[rev-vdW-DF2] H* on Si-terminated Mo3Si(110) with F preadsorbed at a coverage of 8.9 nm⁻², lateral cell area: 1.35 nm² (remark: this method missed its lab check on clean surfaces; the surface itself rearranges): formation energy (against H2(g)) = -0.28 eV, change in adsorption energy from the clean surface (positive if weaker) = -0.19 eV